According to r2SCAN, an interstitial Fe atom in amorphous hydrogenated silicon carbonitride, a-SiCN:H, containing 39 at.% H (charge +3, Fermi level at mid-gap, mean over cells' lowest sites) (remark: not checked against measurements; the glass is a bond-switching model; charge or spin leaves the guest in some cells; an electronic state is unsure; the glass settled further in some cells) has a solution energy (against bulk Fe) of 7.31 eV and a solution energy (against a free Fe atom) of 2.68 eV. According to optB86b-vdW on r2SCAN geometries, a substitutional Zn impurity at the Zr site (ZnZr) in cubic ZrC in No. 225 (rich limits set by the pure elements or spontaneous vacancies, ignoring other compounds) (remark: not checked against measurements) has a solution energy (Zr-rich, Zn from bulk Zn) of 5.69 eV and a solution energy (C-rich, Zn from bulk Zn) of 4.50 eV. At the PBEsol on rescaled r2SCAN geometries level, C bound to the Ti vacancy in cubic TiCo in No. 221 (C next to 2 Co and 4 Ti, one Co atom moved from its own site to a site of Ti, including the vacancy's formation, C taken from CH4 with release of H2, removed Ti referred to the pure element) (remark: not checked against measurements; run without spin, though r2SCAN and PBEsol would make the crystal ferromagnetic; the whole cell distorts, so it may depend much on the cell's size; the whole cell distorts around the lone vacancy, so it may depend much on the cell's size; a site further from the vacancy may bind it more) shows a solution energy (without zero-point energy) of 1.96 eV and a solution energy (with zero-point energy from r2SCAN) of 1.43 eV. According to r2SCAN+rVV10, one triplet O2 molecule in amorphous Ga$_2$O$_3$ network (at one cell's lowest site, centred 2.37 Å from the nearest atom of the undisturbed glass, closest contact O to O 2.39 Å) (remark: not checked against measurements; a learned potential made the glass; the search can miss sites where the gas takes an electron or reacts) has a solution energy (from the free gas, negative if bound) of 0.54 eV and a zero-point correction to the solution energy of 0.05 eV. At the PBEsol on r2SCAN geometries level, interstitial Cd (Cd$_{i}$) in cubic Ni$_3$Si in No. 221 (remark: not checked against measurements; it pushes an atom of Ni off its site) shows a solution energy (against bulk Cd) of 5.21 eV. At the r2SCAN+rVV10 on r2SCAN geometries level, interstitially incorporated Mo in amorphous Al$_3$O$_3$N (charge +4, Fermi level at mid-gap, mean over cells' lowest sites) (remark: not checked against measurements; a learned potential made the glass; the glass settled further in some cells) shows a solution energy (against bulk Mo) of 5.02 eV and a solution energy (against a free Mo atom) of -0.97 eV. According to rev-vdW-DF2 on r2SCAN+rVV10 geometries, one Kr atom in amorphous ZrSiO$_4$ network (at one cell's lowest site, centred 2.76 Å from the nearest atom of the undisturbed glass, closest contact Kr to O 3.09 Å) (remark: not checked against measurements; a learned potential made the glass; bonds of the glass change) has a solution energy (from the free gas, negative if bound) of 0.03 eV. According to RPBE on r2SCAN geometries, Pd on C's site in V2AlC in P63/mmc (remark: not checked against measurements) has a solution energy (against bulk Pd and diamond) of 5.59 eV. At the PBEsol on r2SCAN geometries level, a substitutional Al impurity at the Si site (AlSi) in cubic Mo$_3$Si in No. 223 (remark: not checked against measurements) shows a solution energy (against bulk Al and bulk Si) of 0.46 eV. At the RPBE on r2SCAN geometries level, Sb on Hf's site in HfC in Fm-3m (remark: not checked against measurements) shows a solution energy (against bulk Sb and bulk Hf) of 6.64 eV. According to r2SCAN, a substitutional Be impurity at the Ti site (BeTi) in cubic TiC in No. 225 (remark: not checked against measurements) has a solution energy (against bulk Be and bulk Ti) of 5.33 eV. At the PBEsol on r2SCAN geometries level, Be on W's site in W in Pm-3n (the lowest of the inequivalent sites) (remark: not checked against measurements) shows a solution energy (against bulk Be) of 0.97 eV. At the DD-PBE0 on r2SCAN geometries level, interstitially incorporated W in amorphous Si$_3$N$_4$ (charge +4, Fermi level at mid-gap, mean over cells' lowest sites) (remark: not checked against measurements; a learned potential made the glass; the guest binds to a flaw of the glass in some cells; the glass settled further in some cells) shows a solution energy (against a free W atom) of -1.62 eV. According to r2SCAN, interstitially incorporated Hf in amorphous W$_2$C (relaxed from the largest voids, mean over sites) (remark: not checked against measurements; a learned potential made the glass; an estimate, as the glass settled further at some sites; the glass settled further at some sites) has a solution energy (against bulk Hf) of -0.01 eV. At the r2SCAN level, interstitial Cl (Cl$_{i}$) in cubic WN in No. 221 (most stable site, Cl takes a site of N and pushes that atom out, Cl next to 4 W and 8 N, host N displaced off the lattice sites, Cl taken from Cl2 gas) (remark: not checked against measurements; the lowest interstitial has a host atom off its site, which may take a high barrier to reach; in the undisturbed crystal it would dissolve less, bind to vacancies much more strongly and perhaps move faster) shows a solution energy (without zero-point energy) of 2.99 eV and a solution energy (with zero-point energy) of 3.04 eV. According to r2SCAN, a substitutional Cd impurity at the Rh site (CdRh) in orthorhombic RhSi in No. 62 (rich limits set by the pure elements or spontaneous vacancies, ignoring other compounds) (remark: not checked against measurements) has a solution energy (Rh-rich, Cd from bulk Cd) of 2.85 eV and a solution energy (Si-rich, Cd from bulk Cd) of 1.16 eV.